Calculated properties

HSE06 predicts that a neutral nitrogen-site vacancy in tetragonal ZrHfN2O (space group #107) (25-atom simulation cell) has a calculated widest gap in the density of states around E_F of 1.403 eV and a calculated occupied-unoccupied gap of 0.000 eV.